DFT results

Q: What does r²SCAN give for CuNi$_{8}$F$_{24}$ (space group P1)?
A: The energy relative to competing phases is 35 meV/atom, the atomisation energy per atom is 3.85 eV/atom and the total density of states (TDOS) at E$_{F}$ is 0.09 per eV per atom.

Task: estimate the r²SCAN result for Sc$_{3}$MgO (space group Pm$\bar{3}$m).
Answer: energy relative to competing phases -21 meV/atom and total density of states (TDOS) at E$_{F}$ 0.52 per eV per atom